amorphous MoO3 with 4.1 OH per nm² (a model of molybdenum's native oxide), reaction O-H* + HfCl4 → O-HfCl3* + HCl at a full inhibitor layer of aniline (bound by aniline + OH* → C6H6N* + H2O; 2.7 per nm²), less one molecule per cell,, 1.46 nm² cell
functional: r²SCAN+rVV10
remark: not checked against measurements; a structure isn't fully relaxed; one patch of a glass that a learned potential made
reaction energy (from the separated reactants to the separated products): -0.65 eV

α-cristobalite SiO2 (101) with silanol number α_OH = 4.9 nm⁻² (single silanols), C atom (in C10H11HfO; bonded to H, 2 C and Hf; one of 10 alike) of the adsorbed product of the step O-Hf(C5H5)2Cl* + H2O → O-Hf(C5H5)2(OH)* + HCl (earlier: HfCp2Cl2 binds at O-H and loses Cl as HCl), adsorbate coverage of 0.61 per nm²
functional: HSE06 ΔSCF on r²SCAN+rVV10 geometries
remark: its lab check passed, but had no case like this; the product may have lower forms
core-level C 1s binding energy (from the vacuum level of the adsorbate-free surface, calibrated to one measured line): 290.44 eV

hydrogen-passivated silicon (001) 2×1 surface with one Ga neighbour in the top layer, at the nearest equivalent site not bonded to the reaction site, reaction H* + H* → H2(g) (recombinative desorption) at the two atoms of one dimer (Si-H and Si-H), no H on Ga, 2.36 nm² surface cell
functional: r²SCAN+rVV10
remark: not checked against measurements
reaction energy (to the separated products): 2.17 eV
reaction energy (to the adsorbed products, before desorption): 2.13 eV
desorption energy of the gaseous product: 0.04 eV

reaction of MoOCl3(g) with 3/2 CH3OH(g) to form Mo(s), 3/2 HCHO(g), 1/2 O2(g) and 3 HCl(g)
functional: ωB97M-V with measured sublimation enthalpies
remark: this method missed its lab check
reaction enthalpy at 298 K: 3.07 eV

polar orthorhombic (Pca21) ZrO2 with Ge on 6.25% of the cation sites, ε_xx = ε_yy = +3% referred to the polar phase's (001) plane, this phase's own lowest-energy orientation, one SQS realization, Zr30Ge2O64
functional: PBEsol
remark: not checked against measurements
shortest edge of the pseudocubic cell: 4.946 Å
middle edge of the pseudocubic cell: 5.184 Å
longest edge of the pseudocubic cell: 5.437 Å

exchange reaction TaBr5(g) + AlCl3(g) → TaBr4Cl(g) + AlBrCl2(g)
functional: CCSD(T)//ωB97X-D3(BJ)
remark: not checked against measurements
reaction enthalpy at 298 K: 0.3 kJ/mol

amorphous In-Ga-Zn oxide (In:Ga:Zn = 2:1:3), 14 non-hydroxyl O atoms (those within 4 Å of the defect) at interstitial H (charge +1; as a hydroxyl; nearest metals Zn at 2.3 Å, Zn at 2.3 Å, Zn at 2.7 Å, Zn at 2.7 Å and Ga at 2.8 Å)
functional: r2SCAN
remark: not checked against measurements; a learned potential made the glass; without the cell's charged background, about 0.2 eV higher per unit of positive charge
mean initial-state O 1s binding-energy shift (relative to the same atoms without the defect): 0.11 eV

gaseous PtCp, name: (cyclopentadienyl)platinum
functional: ωB97M-V//ωB97X-D3(BJ)
remark: not checked against measurements; a ground state's spin is unsure
adiabatic ionization energy: 6.94 eV

thermal ALD of Rh on Rh(111) using Rh(EtCp)(COD) followed by H2, doses: 10 Pa for 2 s then 100 Pa for 10 s, with 5 s purges, cod: 1,5-cyclooctadiene
functional: a mean-field microkinetic model on RPBE//rev-vdW-DF2 (worse than guessing on published processes)
remark: this model missed its lab check; the model has no sink for the precursor's carbon, so any that stays limits growth; no growth of Rh; that may be false, as this functional puts deposition too far uphill
net Rh growth per cycle (100 °C): 0.00 atoms/nm²
net Rh growth per cycle (200 °C): 0.00 atoms/nm²
net Rh growth per cycle (300 °C): 0.00 atoms/nm²
net Rh growth per cycle (400 °C): 0.00 atoms/nm²

Ruddlesden-Popper Sr3Ti2O7, (001) film clamped to the lattice of SrMoO3, space group Cmc21
functional: LDA
remark: not checked against measurements; functionals give different space groups
strain energy relative to the stress-free cell: 94.4 meV per formula unit
mean in-plane stress (positive if tensile): 5.0 GPa
imposed biaxial strain (positive if tensile): 1.80 %

In-Zn-O in the amorphous phase (In:Zn at. ratio 5:1), Zn atom (neighbours O at 1.97, 1.97 and 2.03 Å; H at 1.65 Å; nearest metal In at 2.93 Å; 1.65 Å from the defect) at interstitial H (charge -1; as H on metal; nearest metals Zn at 1.6 Å, In at 1.9 Å, In at 2.9 Å, Zn at 3.1 Å and In at 3.5 Å)
functional: LAK ΔSCF on r²SCAN geometries
remark: not checked against measurements; a learned potential made the glass; usually not the lowest form at this charge; without the cell's charged background, about 0.2 eV higher per unit of positive charge
core-level Zn 2p binding-energy shift (relative to its element's mean in the defect-free film): 0.10 eV

the reaction CH2C* → CHC* + H* on Ir(111)
functional: harmonic transition-state theory on RPBE//rev-vdW-DF2
log10 of the forward rate constant in s⁻¹ (200 °C): -1.3
log10 of the forward rate constant in s⁻¹ (300 °C): 1.3
log10 of the forward rate constant in s⁻¹ (400 °C): 3.1
log10 of the backward rate constant in s⁻¹ (300 °C, per site at unit coverages): 6.1

insertion VOCl3(g) + SiH2(g) → VO(SiH2Cl)Cl2(g)
functional: transition-state theory with Eckart tunneling on ωB97M-V//ωB97X-D3(BJ)
remark: this method missed its lab check on rates; overstated, as the saddle lies below the reactants; may be far slower at low pressure
log10 of the rate constant in cm³ molecule⁻¹ s⁻¹ (100 °C, high-pressure limit): -10.4
log10 of the rate constant in cm³ molecule⁻¹ s⁻¹ (200 °C, high-pressure limit): -11.0
log10 of the rate constant in cm³ molecule⁻¹ s⁻¹ (300 °C, high-pressure limit): -11.3
log10 of the rate constant in cm³ molecule⁻¹ s⁻¹ (400 °C, high-pressure limit): -11.6

aqueous-phase deprotonation step [Zn(C2O4)(H2O)4] → [Zn(C2O4)(OH)(H2O)2]⁻ + H2O + H⁺, ligand, in any protonation state: oxalate
functional: DLPNO-CCSD(T)/CBS//B3LYP-D4 plus ωB97M-V/SMD solvation with no outer waters and a literature proton hydration energy
remark: the same calculation in ωB97M-V/SMD missed its lab check; the method's mean absolute error on like measurements is 4.4 log units
pKa at 25 °C: 9.0

anatase polymorph of TiO2 with 1 O-site vacancy and substitution of 2 Ti by La per 12 formula units, most stable of the configurations tested, unstressed
functional: PBEsol
remark: the same calculation in r2SCAN+rVV10 missed its lab check; the rutile cell is probably only metastable; the rutile cell is partly reconstructed; the rutile cell can't hold a distortion that may lower it; the anatase cell is partly reconstructed; these methods wrongly put other TiO2 phases below rutile
energy relative to the rutile phase: -82.7 meV per formula unit

gas-phase reaction MoCl5(NEt2) → MoCl5 + NEt2
functional: a collision-limit estimate on ωB97M-V//PBE0-D3(BJ)
remark: not checked against measurements; unsure, as CCSD(T) disagrees; spin-contaminated
log10 of an upper bound on the high-pressure rate constant in s⁻¹ (200 °C): 8.3
log10 of an upper bound on the high-pressure rate constant in s⁻¹ (300 °C): 10.3
log10 of an upper bound on the high-pressure rate constant in s⁻¹ (400 °C): 11.7

reactant complex of the gas-phase ligand exchange MoO2(acac)2 + AlH3 → MoH(O)2(acac) + AlH2(acac), singlet; acac: acetylacetonate
functional: ωB97X-D3(BJ) (ωB97X-V for some structures)
entropy at 298 K and 1 bar relative to the separated reactants: -152.8 J/(mol K)

B-Nb2O5 in C2/c, interstitial Si, in the growth that favours it most, with chemical potentials relative to the elements of -2.67 eV for Si
functional: r²SCAN with HSE06 band edges + a polaron self-interaction correction
remark: a lower state may be missing; not checked against measurements
formation energy with Fermi level at valence band top (charge +3): -8.66 eV

zircon-type hafnium orthosilicate, nearest-neighbor V_O–H_i pair, charge +1, Cs symmetry, local vibrational mode: the 2nd highest of 2, a bend or wag of H across its bond to Si, in a phonon gap
functional: r2SCAN
remark: its lab check passed, but had no case like this; the H fills the vacancy
harmonic wavenumber: 786 cm-1

bare C54-TiSi2(001), C atom (in C6H7; bonded to 3 H and C) of reacted Pt(MeCp)Me3 (split into C3H9Pt (on Si and Ti) and C6H7 (on Ti)), coverage 0.64 per nm²
functional: PBEsol ΔSCF on r²SCAN+rVV10 geometries
remark: not checked against measurements; the thin slab distorts; the surface is metastable, as it has a lower form; other products may be lower
core-level C 1s binding-energy shift (relative to C bonded to 3 H and C in gaseous Pt(MeCp)Me3, after adding the adsorbate-free surface's work function): -1.76 eV

HfF4 (100), ligand transfer F* + HCl → Cl* + HF, which hands Cl to a top Hf atom (originally bonded to 6 F), periodic surface cell, 1.52 nm² in area
functional: r²SCAN+rVV10
length of the new Cl-Hf bond in the product: 2.30 Å

RhSi in Pnma, (102) surface, outer planes as cut: Rh/Rh/Si/Rh at depths of 0.0/0.5/1.1/1.4 Å, axes: 5.6 × 3.1 × 6.4 Å
functional: rev-vdW-DF2
remark: not checked against measurements
work function: 4.57 eV

gas-phase reaction PH2(tBu) + NH3 → PH2(NH2) + isobutane
functional: CCSD(T)//PBE0-D3(BJ)
remark: not checked against measurements
reaction enthalpy at 298 K: 5.3 kJ/mol

wurtzite GaN alloyed with Gd at 8.33% of the cation sites, (0001) thin film under -2% biaxial strain, one quasirandom Ga44Gd4N48 supercell
functional: r²SCAN+rVV10
volume per cation site: 23.02 Å³
c/a ratio: 1.668
mean internal parameter u: 0.3730
mean in-plane stress (positive if tensile): -8.1 GPa